First-principles data

[r2SCANh] Ba5Ta4O15 (No. 164): formation enthalpy = -3.33 eV per atom